KAlSi$_{3}$O$_{8}$ (space group P$\bar{1}$), n-type carriers by r2SCAN+SOC -> highest power factor over relaxation time (300 K) 3.0 ×10¹⁰ W/(m K² s), highest power factor over relaxation time (600 K) 8.3 ×10¹⁰ W/(m K² s), highest power factor over relaxation time (900 K) 15 ×10¹⁰ W/(m K² s)
Sr(BF$_{4}$)$_{2}$ (space group P$\bar{3}$m1), p-type transport by r2SCAN+SOC (remark: The holes are so heavy that they may hop rather than move in bands, which the calculation assumes) -> highest power factor over relaxation time (300 K) 12 ×10¹⁰ W/(m K² s), highest power factor over relaxation time (600 K) 14 ×10¹⁰ W/(m K² s), highest power factor over relaxation time (900 K) 13 ×10¹⁰ W/(m K² s)